argutite (GeO2), pair made of a H interstitial and N replacing O, charge 0, Cs symmetry, atom: the defect's H, with 1 N as neighbours by r²SCAN → distance H···O (to the nearest acceptor that the N-H faces) 1.98 Å, distance N···O (to the nearest acceptor that the N-H faces) 2.98 Å, angle N-H···O (to the nearest acceptor that the N-H faces) 169 degrees
rutile SnO2, pair made of a H interstitial and Ga replacing Sn, charge 0, Cs symmetry, atom: the defect's H, with 1 O as neighbours by r²SCAN → distance H···O (to the nearest acceptor that the O-H faces) 2.14 Å, distance O···O (to the nearest acceptor that the O-H faces) 3.12 Å, angle O-H···O (to the nearest acceptor that the O-H faces) 179 degrees